First-principles data

| formula | symmetry | case | method | remark | result | measured |
|---|---|---|---|---|---|---|
| polar orthorhombic (Pca21) ZrO2 with Zn on 3.12% of the cation sites and W on 3.12% of the cation sites | - | stress-free, one quasi-random Zr30ZnWO64 cell | r²SCAN | not checked against measurements | lattice constant a 5.286 Å; lattice constant b 5.064 Å; lattice constant c 5.092 Å | - |
| Al | Fm-3m | under a constant hydrostatic tension of 2 GPa | r²SCAN | - | lattice constant a 4.018 Å | Al (Fm-3m) at ambient pressure: a = 4.04 Å |